Simulation summary

Fe2V3Sb(PO4)6 (P1) / r²SCAN+U / Sb-site Vzz: 2.30 ×10²¹ V/m² / EFG asymmetry parameter η at the Sb site: 0.66 / unsigned quadrupole coupling constant (QCC) of Sb: 30.2 MHz / highest Sb NQR frequency: 8.45 MHz
ScMn2GeC (Cmcm) / r²SCAN / Sc-site Vzz: 4.42 ×10²¹ V/m² / EFG asymmetry parameter η at the Sc site: 0.22 / unsigned quadrupole coupling constant (QCC) of Sc: 23.5 MHz / highest Sc NQR frequency: 5.02 MHz / Mn-site Vzz: -6.32 ×10²¹ V/m² / EFG asymmetry parameter η at the Mn site: 0.91
La2MnZn3Ge4 (P-4m2) / r²SCAN / La-site Vzz: -1.81 ×10²¹ V/m² / EFG asymmetry parameter η at the La site: 0.83 / unsigned quadrupole coupling constant (QCC) of La: 9.01 MHz / highest La NQR frequency: 1.79 MHz / Mn-site Vzz: -1.49 ×10²¹ V/m² / EFG asymmetry parameter η at the Mn site: 0.00
Ca2Au4Al3Sn (P-4m2) / r²SCAN / Ca-site Vzz: 1.12 ×10²¹ V/m² / EFG asymmetry parameter η at the Ca site: 0.41 / unsigned quadrupole coupling constant (QCC) of Ca: 1.11 MHz / highest Ca NQR frequency: 0.233 MHz / Sn-site Vzz: -5.33 ×10²¹ V/m² / EFG asymmetry parameter η at the Sn site: 0.00